Relaxed structures from a DFT study of N2 adsorbed on Ru(0001) precovered with 1.9 (Cp) per nm²

They can include metastable forms and reference structures, such as a clean host or a free molecule. Learned potentials proposed many of the starting structures, and made any amorphous part.

A slab (C15H15N2Ru100), relaxed in rev-vdW-DF2 with the first 50 atoms held:
132
Lattice="13.5531 0 0 -6.7765 11.7373 0 0 0 22.5" pbc="T T F"
Ru 0 1.565 6
Ru 2.711 1.565 6
Ru 5.421 1.565 6
Ru 8.132 1.565 6
Ru 10.842 1.565 6
Ru -1.355 3.912 6
Ru 1.355 3.912 6
Ru 4.066 3.912 6
Ru 6.777 3.912 6
Ru 9.487 3.912 6
Ru -2.711 6.26 6
Ru 0 6.26 6
Ru 2.711 6.26 6
Ru 5.421 6.26 6
Ru 8.132 6.26 6
Ru -4.066 8.607 6
Ru -1.355 8.607 6
Ru 1.355 8.607 6
Ru 4.066 8.607 6
Ru 6.776 8.607 6
Ru -5.421 10.955 6
Ru -2.711 10.955 6
Ru 0 10.955 6
Ru 2.711 10.955 6
Ru 5.421 10.955 6
Ru 1.355 0.782 8.138
Ru 4.066 0.782 8.138
Ru 6.777 0.782 8.138
Ru 9.487 0.782 8.138
Ru 12.198 0.782 8.138
Ru 0 3.13 8.138
Ru 2.711 3.13 8.138
Ru 5.421 3.13 8.138
Ru 8.132 3.13 8.138
Ru 10.843 3.13 8.138
Ru -1.355 5.477 8.138
Ru 1.355 5.477 8.138
Ru 4.066 5.477 8.138
Ru 6.777 5.477 8.138
Ru 9.487 5.477 8.138
Ru -2.711 7.825 8.138
Ru 0 7.825 8.138
Ru 2.711 7.825 8.138
Ru 5.421 7.825 8.138
Ru 8.132 7.825 8.138
Ru -4.066 10.172 8.138
Ru -1.355 10.172 8.138
Ru 1.355 10.172 8.138
Ru 4.066 10.172 8.138
Ru 6.777 10.172 8.138
Ru -5.415 10.951 10.245
Ru -0.002 1.56 10.286
Ru 2.713 1.563 10.288
Ru 5.428 1.571 10.264
Ru 8.121 1.555 10.27
Ru 10.837 1.564 10.289
Ru -1.359 3.911 10.264
Ru 1.351 3.919 10.289
Ru 4.064 3.919 10.26
Ru 6.773 3.921 10.26
Ru 9.489 3.919 10.28
Ru -2.716 6.255 10.264
Ru -0.003 6.265 10.265
Ru 2.718 6.271 10.276
Ru 5.423 6.252 10.275
Ru 8.132 6.257 10.286
Ru -4.069 8.604 10.281
Ru -1.343 8.605 10.284
Ru 1.36 8.603 10.269
Ru 4.064 8.616 10.277
Ru 6.78 8.602 10.265
Ru 5.421 10.949 10.26
Ru -2.704 10.952 10.278
Ru 0.001 10.951 10.263
Ru 2.716 10.958 10.26
Ru 9.485 0.811 12.314
Ru -0.013 3.125 12.312
Ru 10.8 3.135 12.322
Ru 2.717 3.164 12.312
Ru 8.16 3.157 12.316
Ru 4.093 5.497 12.331
Ru 6.776 5.499 12.334
Ru 9.468 5.474 12.34
Ru -2.756 7.838 12.322
Ru 2.78 7.821 12.33
Ru 5.416 7.8 12.328
Ru 8.143 7.804 12.334
Ru -4.044 10.143 12.326
Ru -1.378 10.147 12.326
Ru 4.07 10.164 12.32
Ru 6.781 10.159 12.345
Ru 1.349 0.792 12.386
Ru 4.066 0.798 12.354
Ru 6.777 0.799 12.371
Ru 12.168 0.797 12.428
Ru 5.421 3.154 12.43
Ru -1.37 5.465 12.429
Ru 1.363 5.469 12.376
Ru -0.022 7.819 12.36
Ru 1.394 10.173 12.447
C 5.568 0.395 14.448
N 1.454 10.176 14.38
C -5.705 11.341 14.442
C 0.762 1.017 14.496
C 12.838 1.133 14.526
C 4.322 1.151 14.473
C 6.689 1.304 14.501
C 4.703 2.576 14.527
C 6.134 2.671 14.536
C -0.558 5.09 14.537
C 0.893 5.363 14.502
C -1.255 6.342 14.532
C 1.047 6.802 14.452
C -0.265 7.432 14.482
C 6.609 10.566 14.46
C 5.509 11.542 14.499
H 1.962 7.315 14.762
H -4.755 10.911 14.771
H -1.151 11.086 14.765
H 4.05 3.347 14.938
H 6.685 3.517 14.949
H -2.259 6.479 14.935
H 4.521 11.295 14.895
H 3.456 0.778 15.024
H 7.639 1.054 14.975
H 1.407 1.746 14.99
H 12.321 1.975 14.987
H -0.976 4.177 14.962
H 1.618 4.72 15.005
H -0.436 8.376 15.001
H 6.545 9.611 14.986
N 1.481 10.179 15.509

A slab (C15H15N2Ru100), relaxed in rev-vdW-DF2 with the first 50 atoms held:
132
Lattice="13.5531 0 0 -6.7765 11.7373 0 0 0 22.5" pbc="T T F"
Ru 0 1.565 6
Ru 2.711 1.565 6
Ru 5.421 1.565 6
Ru 8.132 1.565 6
Ru 10.842 1.565 6
Ru -1.355 3.912 6
Ru 1.355 3.912 6
Ru 4.066 3.912 6
Ru 6.777 3.912 6
Ru 9.487 3.912 6
Ru -2.711 6.26 6
Ru 0 6.26 6
Ru 2.711 6.26 6
Ru 5.421 6.26 6
Ru 8.132 6.26 6
Ru -4.066 8.607 6
Ru -1.355 8.607 6
Ru 1.355 8.607 6
Ru 4.066 8.607 6
Ru 6.776 8.607 6
Ru -5.421 10.955 6
Ru -2.711 10.955 6
Ru 0 10.955 6
Ru 2.711 10.955 6
Ru 5.421 10.955 6
Ru 1.355 0.782 8.138
Ru 4.066 0.782 8.138
Ru 6.777 0.782 8.138
Ru 9.487 0.782 8.138
Ru 12.198 0.782 8.138
Ru 0 3.13 8.138
Ru 2.711 3.13 8.138
Ru 5.421 3.13 8.138
Ru 8.132 3.13 8.138
Ru 10.843 3.13 8.138
Ru -1.355 5.477 8.138
Ru 1.355 5.477 8.138
Ru 4.066 5.477 8.138
Ru 6.777 5.477 8.138
Ru 9.487 5.477 8.138
Ru -2.711 7.825 8.138
Ru 0 7.825 8.138
Ru 2.711 7.825 8.138
Ru 5.421 7.825 8.138
Ru 8.132 7.825 8.138
Ru -4.066 10.172 8.138
Ru -1.355 10.172 8.138
Ru 1.355 10.172 8.138
Ru 4.066 10.172 8.138
Ru 6.777 10.172 8.138
Ru -0.005 1.569 10.28
Ru 2.715 1.559 10.285
Ru 5.431 1.569 10.267
Ru 8.138 1.568 10.281
Ru 10.842 1.567 10.277
Ru -1.351 3.91 10.254
Ru 1.358 3.917 10.282
Ru 4.07 3.909 10.258
Ru 6.766 3.92 10.256
Ru 9.487 3.911 10.26
Ru -2.719 6.252 10.289
Ru -0.004 6.268 10.287
Ru 2.715 6.26 10.263
Ru 5.416 6.255 10.278
Ru 8.124 6.262 10.277
Ru -4.077 8.608 10.254
Ru -1.354 8.621 10.289
Ru 1.351 8.611 10.263
Ru 4.053 8.607 10.27
Ru 6.78 8.61 10.279
Ru -5.426 10.954 10.264
Ru -2.715 10.952 10.265
Ru 0.001 10.963 10.274
Ru 2.716 10.959 10.272
Ru 5.419 10.953 10.286
Ru 1.309 0.797 12.324
Ru 6.785 0.821 12.322
Ru 9.512 0.761 12.318
Ru 12.216 0.768 12.339
Ru 0.011 3.102 12.324
Ru 2.72 3.111 12.317
Ru 5.424 3.132 12.32
Ru -1.341 5.48 12.321
Ru 6.751 5.487 12.329
Ru -2.708 7.807 12.313
Ru -0.049 7.816 12.328
Ru 5.466 7.834 12.321
Ru 8.102 7.84 12.331
Ru 4.102 10.191 12.329
Ru 6.753 10.163 12.333
Ru 4.056 0.795 12.37
Ru 8.126 3.116 12.383
Ru 10.861 3.124 12.428
Ru 1.35 5.458 12.364
Ru 4.08 5.461 12.436
Ru 9.491 5.489 12.36
Ru 2.732 7.816 12.36
Ru -4.086 10.157 12.429
Ru -1.378 10.166 12.368
Ru 1.375 10.192 12.449
C 1.674 6.865 14.446
N 1.383 10.233 14.382
C 3.784 0.43 14.49
C 10.105 2.825 14.543
C 8.645 3.046 14.504
C 10.754 4.104 14.531
C 8.44 4.479 14.459
C 3.18 5.072 14.545
C 9.725 5.157 14.488
C 1.75 5.417 14.498
C 3.945 6.284 14.543
C 3.011 7.426 14.487
C -3.313 9.829 14.542
C -1.86 10.082 14.496
C -3.996 11.088 14.535
C -1.691 11.523 14.451
H 0.78 7.422 14.744
H 6.007 0.287 14.763
H 7.508 4.962 14.767
H 3.545 4.125 14.943
H -1.797 4.277 14.925
H -5.003 11.236 14.925
H 3.625 1.384 14.996
H 10.552 1.922 14.962
H 7.946 2.376 15.008
H 0.99 4.805 14.989
H 9.86 6.117 14.99
H 4.947 6.374 14.964
H 3.234 8.369 14.987
H -3.739 8.916 14.959
H -1.148 9.431 15.004
N 1.369 10.252 15.511

A slab (C15H15N2Ru100), relaxed in rev-vdW-DF2 with the first 50 atoms held:
132
Lattice="13.5531 0 0 -6.7765 11.7373 0 0 0 22.5" pbc="T T F"
Ru 0 1.565 6
Ru 2.711 1.565 6
Ru 5.421 1.565 6
Ru 8.132 1.565 6
Ru 10.842 1.565 6
Ru -1.355 3.912 6
Ru 1.355 3.912 6
Ru 4.066 3.912 6
Ru 6.777 3.912 6
Ru 9.487 3.912 6
Ru -2.711 6.26 6
Ru 0 6.26 6
Ru 2.711 6.26 6
Ru 5.421 6.26 6
Ru 8.132 6.26 6
Ru -4.066 8.607 6
Ru -1.355 8.607 6
Ru 1.355 8.607 6
Ru 4.066 8.607 6
Ru 6.776 8.607 6
Ru -5.421 10.955 6
Ru -2.711 10.955 6
Ru 0 10.955 6
Ru 2.711 10.955 6
Ru 5.421 10.955 6
Ru 1.355 0.782 8.138
Ru 4.066 0.782 8.138
Ru 6.777 0.782 8.138
Ru 9.487 0.782 8.138
Ru 12.198 0.782 8.138
Ru 0 3.13 8.138
Ru 2.711 3.13 8.138
Ru 5.421 3.13 8.138
Ru 8.132 3.13 8.138
Ru 10.843 3.13 8.138
Ru -1.355 5.477 8.138
Ru 1.355 5.477 8.138
Ru 4.066 5.477 8.138
Ru 6.777 5.477 8.138
Ru 9.487 5.477 8.138
Ru -2.711 7.825 8.138
Ru 0 7.825 8.138
Ru 2.711 7.825 8.138
Ru 5.421 7.825 8.138
Ru 8.132 7.825 8.138
Ru -4.066 10.172 8.138
Ru -1.355 10.172 8.138
Ru 1.355 10.172 8.138
Ru 4.066 10.172 8.138
Ru 6.777 10.172 8.138
Ru -1.355 3.912 10.249
Ru 0 1.555 10.275
Ru 2.717 1.563 10.278
Ru 5.424 1.564 10.29
Ru 8.13 1.559 10.269
Ru 10.834 1.565 10.294
Ru 1.359 3.914 10.271
Ru 4.066 3.91 10.267
Ru 6.773 3.916 10.268
Ru 9.486 3.913 10.27
Ru -2.719 6.256 10.264
Ru -0.003 6.27 10.272
Ru 2.717 6.263 10.261
Ru 5.42 6.25 10.273
Ru 8.128 6.258 10.295
Ru -4.075 8.613 10.273
Ru -1.356 8.615 10.274
Ru 1.348 8.612 10.274
Ru 4.053 8.608 10.261
Ru 6.773 8.61 10.282
Ru -5.423 10.954 10.258
Ru -2.705 10.959 10.269
Ru -0.004 10.958 10.272
Ru 2.705 10.957 10.27
Ru 5.417 10.95 10.276
Ru 4.109 0.803 12.342
Ru 6.753 0.8 12.334
Ru 9.495 0.771 12.328
Ru 12.159 0.762 12.32
Ru 0.01 3.12 12.318
Ru 2.727 3.115 12.321
Ru 5.436 3.114 12.334
Ru 8.101 3.118 12.325
Ru -1.369 5.486 12.344
Ru 1.357 5.459 12.342
Ru 6.763 5.474 12.332
Ru -2.69 7.843 12.318
Ru 5.438 7.824 12.314
Ru 8.1 7.802 12.321
Ru -0.054 7.853 12.326
Ru -1.355 10.159 12.328
Ru 4.071 10.179 12.322
Ru 1.339 0.797 12.353
Ru 10.839 3.112 12.395
Ru 4.078 5.465 12.431
Ru 9.458 5.481 12.429
Ru 2.733 7.817 12.367
Ru -4.058 10.152 12.372
Ru 6.764 10.166 12.432
Ru 1.343 10.203 12.464
C 1.693 6.887 14.431
N 1.34 10.218 14.411
C -4.319 11.505 14.449
C 1.174 0.449 14.484
C 10.342 3.441 14.517
C -1.841 3.886 14.457
C 9.492 4.648 14.536
C 3.172 5.067 14.529
C -1.798 5.352 14.458
C 1.746 5.433 14.469
C -3.203 5.799 14.508
C 3.954 6.267 14.549
C 3.038 7.423 14.498
C -4.528 10.074 14.505
C 6.919 11.136 14.542
C 7.565 9.857 14.554
H 3.397 0.247 14.745
H 0.809 7.461 14.73
H -0.999 3.269 14.788
H 3.521 4.109 14.918
H -3.491 6.776 14.901
H 5.914 11.314 14.926
H 1.05 1.409 14.991
H 10.035 2.499 14.972
H 8.487 4.65 14.957
H 0.986 4.838 14.979
H -1.027 5.893 15.012
H 4.957 6.329 14.972
H 3.268 8.364 14.998
H 7.117 8.955 14.972
H -3.818 9.403 14.991
N 1.349 10.208 15.538

A slab (C15H15N2Ru100), relaxed in rev-vdW-DF2 with the first 50 atoms held:
132
Lattice="13.5531 0 0 -6.7765 11.7373 0 0 0 22.5" pbc="T T F"
Ru 0 1.565 6
Ru 2.711 1.565 6
Ru 5.421 1.565 6
Ru 8.132 1.565 6
Ru 10.842 1.565 6
Ru -1.355 3.912 6
Ru 1.355 3.912 6
Ru 4.066 3.912 6
Ru 6.777 3.912 6
Ru 9.487 3.912 6
Ru -2.711 6.26 6
Ru 0 6.26 6
Ru 2.711 6.26 6
Ru 5.421 6.26 6
Ru 8.132 6.26 6
Ru -4.066 8.607 6
Ru -1.355 8.607 6
Ru 1.355 8.607 6
Ru 4.066 8.607 6
Ru 6.776 8.607 6
Ru -5.421 10.955 6
Ru -2.711 10.955 6
Ru 0 10.955 6
Ru 2.711 10.955 6
Ru 5.421 10.955 6
Ru 1.355 0.782 8.138
Ru 4.066 0.782 8.138
Ru 6.777 0.782 8.138
Ru 9.487 0.782 8.138
Ru 12.198 0.782 8.138
Ru 0 3.13 8.138
Ru 2.711 3.13 8.138
Ru 5.421 3.13 8.138
Ru 8.132 3.13 8.138
Ru 10.843 3.13 8.138
Ru -1.355 5.477 8.138
Ru 1.355 5.477 8.138
Ru 4.066 5.477 8.138
Ru 6.777 5.477 8.138
Ru 9.487 5.477 8.138
Ru -2.711 7.825 8.138
Ru 0 7.825 8.138
Ru 2.711 7.825 8.138
Ru 5.421 7.825 8.138
Ru 8.132 7.825 8.138
Ru -4.066 10.172 8.138
Ru -1.355 10.172 8.138
Ru 1.355 10.172 8.138
Ru 4.066 10.172 8.138
Ru 6.777 10.172 8.138
Ru -0.007 1.572 10.257
Ru 2.703 1.555 10.287
Ru 5.427 1.566 10.287
Ru 8.129 1.558 10.259
Ru 10.834 1.575 10.294
Ru -1.349 3.917 10.258
Ru 1.356 3.915 10.271
Ru 4.067 3.909 10.273
Ru 6.77 3.912 10.254
Ru 9.486 3.911 10.262
Ru -2.709 6.258 10.274
Ru 0.001 6.269 10.286
Ru 2.715 6.259 10.264
Ru 5.421 6.253 10.28
Ru 8.136 6.252 10.293
Ru -4.063 8.603 10.254
Ru -1.357 8.615 10.277
Ru 1.351 8.61 10.271
Ru 4.053 8.608 10.262
Ru 6.782 8.612 10.289
Ru -2.713 10.946 10.274
Ru -5.418 10.957 10.261
Ru -0.004 10.959 10.277
Ru 2.709 10.955 10.277
Ru 5.416 10.958 10.277
Ru 4.108 0.795 12.324
Ru 6.741 0.795 12.327
Ru 9.503 0.759 12.318
Ru 12.173 0.793 12.328
Ru 0.007 3.129 12.32
Ru 2.728 3.106 12.319
Ru 5.419 3.103 12.327
Ru -1.335 5.482 12.329
Ru 6.756 5.48 12.321
Ru -2.68 7.837 12.326
Ru -0.063 7.833 12.332
Ru 5.448 7.817 12.315
Ru 8.134 7.802 12.322
Ru -1.361 10.162 12.33
Ru 4.068 10.183 12.324
Ru 1.361 0.795 12.378
Ru 8.118 3.12 12.433
Ru 10.854 3.118 12.381
Ru 1.353 5.451 12.364
Ru 4.078 5.465 12.435
Ru 9.481 5.486 12.363
Ru 2.736 7.819 12.363
Ru -4.054 10.156 12.431
Ru 6.767 10.159 12.358
Ru 1.344 10.2 12.464
C 1.688 6.881 14.448
N 1.326 10.236 14.407
C 1.652 0.385 14.498
C 8.905 2.794 14.546
C 10.363 3.031 14.503
C 8.243 4.066 14.534
C 10.554 4.466 14.457
C 3.205 5.093 14.546
C 9.262 5.132 14.489
C 1.772 5.433 14.495
C 3.962 6.31 14.548
C 3.022 7.447 14.494
C -4.962 9.768 14.535
C 7.161 10.116 14.491
C -4.192 10.978 14.544
C -6.464 11.566 14.452
H 0.791 7.434 14.745
H 12.973 0.385 14.755
H -2.072 4.959 14.767
H 3.574 4.146 14.94
H 7.24 4.228 14.931
H -4.596 8.818 14.926
H 1.871 1.329 15.001
H 8.469 1.889 14.971
H 11.07 2.365 15
H 1.015 4.821 14.989
H 9.12 6.086 15.001
H 4.966 6.399 14.966
H 3.236 8.393 14.992
H 6.399 9.51 14.985
H -3.187 11.055 14.96
N 1.329 10.253 15.534
